DFT results

Crystal & Symmetry & Method & ⟨d$_{NN}$⟩ (Si site, 6-fold coordination) [Å] \\
\hline
O1 Si1 Ti4 & P2/m & GGA-PBEsol & 2.786 \\
Ge3 O8 Si1 & C2/m & r²SCAN & 1.798 \\